Computed values

Task: estimate the G0W0@r²SCAN (with r²SCAN's spin-orbit coupling added) result for CdCsLaTe3 (#63).
Answer: theoretical minimum direct band gap (G0W0+SOC) 2.63 eV and lowest direct bandgap relative to the fundamental bandgap (one-shot GW with spin-orbit interaction) 0.00 eV

Q: What does G0W0@r²SCAN (with r²SCAN's spin-orbit coupling added) give for Cd2MgS3 (#36)?
A: The theoretical minimum direct band gap (G0W0+SOC) is 3.38 eV and the lowest direct bandgap relative to the fundamental bandgap (one-shot GW with spin-orbit interaction) is 0.00 eV.

Task: estimate the G0W0@r²SCAN (with r²SCAN's spin-orbit coupling added) result for lithium metaarsenate (#15).
Answer: theoretical minimum direct band gap (G0W0+SOC) 7.05 eV and lowest direct bandgap relative to the fundamental bandgap (one-shot GW with spin-orbit interaction) 0.10 eV

Task: estimate the G0W0@r²SCAN (with r²SCAN's spin-orbit coupling added) result for O9Pb3Ta2Zn (#8).
Answer: theoretical minimum direct band gap (G0W0+SOC) 4.16 eV and lowest direct bandgap relative to the fundamental bandgap (one-shot GW with spin-orbit interaction) 0.22 eV

Task: estimate the G0W0@r²SCAN (with r²SCAN's spin-orbit coupling added) result for BiInO8Ta2 (#2).
Answer: theoretical minimum direct band gap (G0W0+SOC) 4.70 eV and lowest direct bandgap relative to the fundamental bandgap (one-shot GW with spin-orbit interaction) 0.00 eV

Q: What does G0W0@r²SCAN (with r²SCAN's spin-orbit coupling added) give for AsInSe (#12)?
A: The theoretical minimum direct band gap (G0W0+SOC) is 0.83 eV and the lowest direct bandgap relative to the fundamental bandgap (one-shot GW with spin-orbit interaction) is 0.03 eV.

Task: estimate the G0W0@r²SCAN (with r²SCAN's spin-orbit coupling added) result for Sr3SnN3 (R-3).
Answer: theoretical minimum direct band gap (G0W0+SOC) 1.61 eV and lowest direct bandgap relative to the fundamental bandgap (one-shot GW with spin-orbit interaction) 0.41 eV

Task: estimate the G0W0@r²SCAN (with r²SCAN's spin-orbit coupling added) result for CsCd2Br5 (P21/m).
Answer: theoretical minimum direct band gap (G0W0+SOC) 4.34 eV and lowest direct bandgap relative to the fundamental bandgap (one-shot GW with spin-orbit interaction) 0.09 eV

Task: estimate the G0W0@r²SCAN (with r²SCAN's spin-orbit coupling added) result for BiO6SbW (#5).
Answer: theoretical minimum direct band gap (G0W0+SOC) 3.82 eV and lowest direct bandgap relative to the fundamental bandgap (one-shot GW with spin-orbit interaction) 0.24 eV

Q: What does G0W0@r²SCAN (with r²SCAN's spin-orbit coupling added) give for cristobalite-type boron arsenate (#82)?
A: The theoretical minimum direct band gap (G0W0+SOC) is 8.75 eV and the lowest direct bandgap relative to the fundamental bandgap (one-shot GW with spin-orbit interaction) is 0.45 eV.

Task: estimate the G0W0@r²SCAN (with r²SCAN's spin-orbit coupling added) result for ordered PbZr0.5Ti0.5O3 (#99).
Answer: theoretical minimum direct band gap (G0W0+SOC) 3.88 eV and lowest direct bandgap relative to the fundamental bandgap (one-shot GW with spin-orbit interaction) 0.28 eV

Q: What does G0W0@r²SCAN (with r²SCAN's spin-orbit coupling added) give for ferroelectric LiTaO3 (R3c)?
A: The theoretical minimum direct band gap (G0W0+SOC) is 5.80 eV and the lowest direct bandgap relative to the fundamental bandgap (one-shot GW with spin-orbit interaction) is 0.03 eV.

Q: What does G0W0@r²SCAN (with r²SCAN's spin-orbit coupling added) give for ordered Ga0.5Al0.5N (#33)?
A: The theoretical minimum direct band gap (G0W0+SOC) is 4.94 eV and the lowest direct bandgap relative to the fundamental bandgap (one-shot GW with spin-orbit interaction) is 0.00 eV.

Q: What does G0W0@r²SCAN (with r²SCAN's spin-orbit coupling added) give for ScNbO4 (Cmmm)?
A: The theoretical minimum direct band gap (G0W0+SOC) is 3.91 eV and the lowest direct bandgap relative to the fundamental bandgap (one-shot GW with spin-orbit interaction) is 0.07 eV.

Task: estimate the G0W0@r²SCAN (with r²SCAN's spin-orbit coupling added) result for Au2GeSe4Sr (#23).
Answer: theoretical minimum direct band gap (G0W0+SOC) 1.84 eV and lowest direct bandgap relative to the fundamental bandgap (one-shot GW with spin-orbit interaction) 0.06 eV

Q: What does G0W0@r²SCAN (with r²SCAN's spin-orbit coupling added) give for SrBi2Ta2O9 (I4/mmm)?
A: The theoretical minimum direct band gap (G0W0+SOC) is 3.67 eV and the lowest direct bandgap relative to the fundamental bandgap (one-shot GW with spin-orbit interaction) is 0.48 eV.

Task: estimate the G0W0@r²SCAN (with r²SCAN's spin-orbit coupling added) result for MgHgTe2 (R3m).
Answer: theoretical minimum direct band gap (G0W0+SOC) 0.88 eV and lowest direct bandgap relative to the fundamental bandgap (one-shot GW with spin-orbit interaction) 0.00 eV

Task: estimate the G0W0@r²SCAN (with r²SCAN's spin-orbit coupling added) result for zinc-blende magnesium selenide (#216).
Answer: theoretical minimum direct band gap (G0W0+SOC) 4.44 eV and lowest direct bandgap relative to the fundamental bandgap (one-shot GW with spin-orbit interaction) 0.00 eV

Task: estimate the G0W0@r²SCAN (with r²SCAN's spin-orbit coupling added) result for Al2Te6Zn3 (#5).
Answer: theoretical minimum direct band gap (G0W0+SOC) 2.51 eV and lowest direct bandgap relative to the fundamental bandgap (one-shot GW with spin-orbit interaction) 0.03 eV

Q: What does G0W0@r²SCAN (with r²SCAN's spin-orbit coupling added) give for AsS2 (P21)?
A: The theoretical minimum direct band gap (G0W0+SOC) is 2.36 eV and the lowest direct bandgap relative to the fundamental bandgap (one-shot GW with spin-orbit interaction) is 0.00 eV.

Q: What does G0W0@r²SCAN (with r²SCAN's spin-orbit coupling added) give for N3ReSr (#15)?
A: The theoretical minimum direct band gap (G0W0+SOC) is 3.34 eV and the lowest direct bandgap relative to the fundamental bandgap (one-shot GW with spin-orbit interaction) is 0.06 eV.

Q: What does G0W0@r²SCAN (with r²SCAN's spin-orbit coupling added) give for BaO6SnSrZr (#216)?
A: The theoretical minimum direct band gap (G0W0+SOC) is 6.52 eV and the lowest direct bandgap relative to the fundamental bandgap (one-shot GW with spin-orbit interaction) is 0.00 eV.

Task: estimate the G0W0@r²SCAN (with r²SCAN's spin-orbit coupling added) result for Ge2Te3 (#12).
Answer: theoretical minimum direct band gap (G0W0+SOC) 1.58 eV and lowest direct bandgap relative to the fundamental bandgap (one-shot GW with spin-orbit interaction) 0.19 eV

Task: estimate the G0W0@r²SCAN (with r²SCAN's spin-orbit coupling added) result for InGeTe3 (R-3).
Answer: theoretical minimum direct band gap (G0W0+SOC) 1.13 eV and lowest direct bandgap relative to the fundamental bandgap (one-shot GW with spin-orbit interaction) 0.06 eV

Task: estimate the G0W0@r²SCAN (with r²SCAN's spin-orbit coupling added) result for PSbSnZn (#9).
Answer: theoretical minimum direct band gap (G0W0+SOC) 0.83 eV and lowest direct bandgap relative to the fundamental bandgap (one-shot GW with spin-orbit interaction) 0.00 eV

Q: What does G0W0@r²SCAN (with r²SCAN's spin-orbit coupling added) give for GeMg3N3 (#148)?
A: The theoretical minimum direct band gap (G0W0+SOC) is 3.73 eV and the lowest direct bandgap relative to the fundamental bandgap (one-shot GW with spin-orbit interaction) is 0.26 eV.

Task: estimate the G0W0@r²SCAN (with r²SCAN's spin-orbit coupling added) result for tetragonal niobium oxide phosphate.
Answer: theoretical minimum direct band gap (G0W0+SOC) 5.96 eV and lowest direct bandgap relative to the fundamental bandgap (one-shot GW with spin-orbit interaction) 0.26 eV

Task: estimate the G0W0@r²SCAN (with r²SCAN's spin-orbit coupling added) result for KTeF5 (Pbcm).
Answer: theoretical minimum direct band gap (G0W0+SOC) 9.34 eV and lowest direct bandgap relative to the fundamental bandgap (one-shot GW with spin-orbit interaction) 0.25 eV

Task: estimate the G0W0@r²SCAN (with r²SCAN's spin-orbit coupling added) result for double perovskite O6ScSr2Ta (#14).
Answer: theoretical minimum direct band gap (G0W0+SOC) 5.77 eV and lowest direct bandgap relative to the fundamental bandgap (one-shot GW with spin-orbit interaction) 0.03 eV

Q: What does G0W0@r²SCAN (with r²SCAN's spin-orbit coupling added) give for CdSb2 (I4122)?
A: The theoretical minimum direct band gap (G0W0+SOC) is 0.56 eV and the lowest direct bandgap relative to the fundamental bandgap (one-shot GW with spin-orbit interaction) is 0.24 eV.

Task: estimate the G0W0@r²SCAN (with r²SCAN's spin-orbit coupling added) result for HfN4Ti2 (#227).
Answer: theoretical minimum direct band gap (G0W0+SOC) 1.49 eV and lowest direct bandgap relative to the fundamental bandgap (one-shot GW with spin-orbit interaction) 0.30 eV

Task: estimate the G0W0@r²SCAN (with r²SCAN's spin-orbit coupling added) result for In2SiO5 (C2/c).
Answer: theoretical minimum direct band gap (G0W0+SOC) 4.14 eV and lowest direct bandgap relative to the fundamental bandgap (one-shot GW with spin-orbit interaction) 0.03 eV